Calculated properties

## La3TiBi5 (P63/mcm), K substituting for La, 1 in 12
HSE06 results
substitutional energy: 2.2 eV

## Nb₂GaC MAX phase, Sn-on-Ga substitution (Sn_Ga), substituted fraction x = 1/8
r²SCAN+SOC results
substitutional energy: 0.5 eV

## Ta₆Mo (R-3m, rhombohedral), W-on-Ta substitution (W_Ta) (next to 3 Mo and 11 Ta), substituted fraction x = 1/24
r²SCAN results
substitutional energy: 0.0 eV

## TaS2H (R3m), I substituting for S (site 1 of 2), 1 in 14
PET-OMat-S (machine-learned potential) results
remark: doubtful: it includes the strain energy of another functional's geometry
substitutional energy: 0.7 eV

## SnSi₆C₂Ge₅ (P1, triclinic), Sb-on-Ge substitution (Sb_Ge) (site 1 of 5), substituted fraction x = 1/10
MACE-MPA-0 (machine-learned potential) results
remark: doubtful: it relaxed to a cell whose proportions differ from the given one's by over 8%
substitutional energy: 0.5 eV

## cubic Laves phase NbCo₂, Ti-on-Co substitution (Ti_Co), substituted fraction x = 1/16
LDA results
substitutional energy: -0.3 eV

## LuHCl, O-on-H substitution (O_H) in a sheet, substituted fraction x = 1/8
SevenNet-0 (machine-learned potential) results
substitutional energy: -4.8 eV

## Al₈P₂As₃Sb₃ (Cm, monoclinic), Te-on-Sb substitution (Te_Sb) (site 1 of 3), substituted fraction x = 1/12
rev-vdW-DF2 results
remark: doubtful: it includes the strain energy of another functional's geometry
substitutional energy: 0.1 eV

## AgAlS2 (P3m1), Nb substituting for Ag, 1 in 9
AM05 results
remark: doubtful: it includes the strain energy of another functional's geometry
substitutional energy: 1.9 eV

## ordered In₀.₆Ga₀.₄N (I-4m2, tetragonal), Al-on-Ga substitution (Al_Ga), substituted fraction x = 1/10
HSE06 results
substitutional energy: -1.8 eV

## ordered InP₀.₇₅Sb₀.₂₅ (Pmm2, orthorhombic), Pb-on-In substitution (Pb_In) (next to 2 P and 2 Sb), substituted fraction x = 1/16
MS1 results
remark: doubtful: it includes the strain energy of another functional's geometry
substitutional energy: 1.2 eV

## Au₃In₄ (I-43d, cubic), Ag-on-Au substitution (Ag_Au), substituted fraction x = 1/12
r²SCAN results
substitutional energy: 0.6 eV

## Ba2RuIrGa6 (Fm-3m), Ni substituting for Ru, 1 in 4
MACE-MPA-0 (machine-learned potential) results
substitutional energy: 0.8 eV

## InGa6As6Sb (Cm), Sn substituting for Ga (site 5 of 6), 1 in 18
SevenNet-l3i5 (machine-learned potential) results
substitutional energy: 0.7 eV

## chalcopyrite CuAlSe2 (I-42d), Ti substituting for Cu, 1 in 10
vdW-DF2 results
remark: doubtful: it includes the strain energy of another functional's geometry
substitutional energy: 0.8 eV

## MgPt₂ (I4₁/amd, tetragonal), Al-on-Mg substitution (Al_Mg), substituted fraction x = 1/8
MACE-MPA-0 (machine-learned potential) results
substitutional energy: -0.5 eV

## Yb₃Cu₄Si₄ (C2/m, monoclinic), As-on-Si substitution (As_Si) (6-fold site), substituted fraction x = 1/12
PBEsol results
remark: doubtful: two programs disagree under PBEsol
substitutional energy: -0.5 eV

## La12InSn3 (P4/mmm), As substituting for Sn (site 1 of 2), 1 in 6
r²SCAN results
substitutional energy: -0.3 eV

## Y₃GaS₆ (Cmc2₁, orthorhombic), Sn-on-Ga substitution (Sn_Ga), substituted fraction x = 1/4
r²SCAN results
substitutional energy: 1.9 eV

## Ga₃Al₃P₅Sb (Cm, monoclinic), Mg-on-Al substitution (Mg_Al) (site 1 of 3), substituted fraction x = 1/9
LDA results
remark: doubtful: it includes the strain energy of another functional's geometry
substitutional energy: 0.6 eV

## Hf₂Ga₂Al (P4/mbm, tetragonal), Sc-on-Hf substitution (Sc_Hf), substituted fraction x = 1/16
r²SCAN+SOC results
remark: doubtful: it includes the strain energy of another functional's geometry
substitutional energy: -0.5 eV

## PbSnSSe (P2/m, monoclinic), Ga-on-Pb substitution (Ga_Pb) (next to 4 S and 2 Se), substituted fraction x = 1/8
optB88-vdW results
remark: doubtful: it includes the strain energy of another functional's geometry
substitutional energy: 0.6 eV

## LaAuO₃ (P2₁/m, monoclinic), Zn-on-Au substitution (Zn_Au), substituted fraction x = 1/6
r²SCAN+rVV10 results
remark: doubtful: it includes the strain energy of another functional's geometry
substitutional energy: -1.1 eV

## keithconnite (Pd₂₀Te₇), Mo-on-Pd substitution (Mo_Pd) (site 1 of 4), substituted fraction x = 1/20
PBEsol results
substitutional energy: 1.6 eV

## SnSi7Ge8 (P-4m2), B substituting for Si (site 3 of 4), 1 in 14
PBEsol results
substitutional energy: 0.8 eV

## CrB-type MnB, Zr-on-Mn substitution (Zr_Mn), substituted fraction x = 1/12
r²SCAN+rVV10 results
substitutional energy: 1.3 eV

## Ga₃Al₂BAs₆ (P3m1, trigonal), Ge-on-Al substitution (Ge_Al) (site 1 of 2), substituted fraction x = 1/6
r²SCAN results
substitutional energy: 2.0 eV

## Ba₂Ga₃Al₄Ge (P-4m2, tetragonal), Cu-on-Ge substitution (Cu_Ge), substituted fraction x = 1/4
PBEsol results
substitutional energy: 0.4 eV

## Ca₄Bi₂Sb (I-42d, tetragonal), In-on-Bi substitution (In_Bi), substituted fraction x = 1/8
PBEsol results
substitutional energy: 0.8 eV

## Sc₂IrAl (Fm-3m, cubic), Ta-on-Sc substitution (Ta_Sc), substituted fraction x = 1/16
GAM results
remark: doubtful: it includes the strain energy of another functional's geometry
substitutional energy: 1.1 eV

## Ni₆BSi₂ (P31m, trigonal), Ga-on-Si substitution (Ga_Si), substituted fraction x = 1/6
HSE06 results
substitutional energy: 0.9 eV

## Ta₄Nb₄AsP₇ (Cm, monoclinic), Zr-on-Ta substitution (Zr_Ta) (site 2 of 4), substituted fraction x = 1/8
r²SCAN results
substitutional energy: -0.5 eV